DFT results

Calculations on carbon at the nitrogen position (next to 1 Si) in ZrGe₃Si₂N₈ (R3̄m) (site fraction 1/16) with DFT (PBEsol) yield a lattice constant a of 5.898 angstrom, a c-axis length of 14.17 angstrom, a mean distance between the dopant and the closest atom of 1.858 angstrom and a relative change in volume per atom of 0.766 %. Calculations on Bi₂Sb₄Se₃Te₆ (C2/m) with PBE+D3(BJ) yield a lattice constant a of 19.75 angstrom, a b-axis lattice constant of 4.215 angstrom, a c-axis length of 13.83 angstrom, a calculated density of 6.990 g cm⁻³, a mean NN distance of 2.988 angstrom and a β (conventional cell) of 128.1 degrees. Calculations on sulfur at the selenium position in BaCu₂Se₂ (I4/mmm) (site fraction 1/10) with r2SCAN meta-GGA yield a lattice constant a of 4.027 angstrom, a c-axis length of 13.12 angstrom, an avg. dopant–NN distance (4 neighbors) of 2.366 angstrom and a relative change in volume per atom of -1.083 %. Calculations on TaNb2CN2 (P-6m2) (under +1.5% of biaxial strain in the (0001) plane (on the ordered crystal's own axes)) with DFT (PBEsol) yield a lattice constant a of 3.006 angstrom and a c-axis length of 8.522 angstrom.